Computed values

monoclinic Sc6Se2S in P21/c
functional: r2SCAN+rVV10
net spin moment: 0.00 μB/atom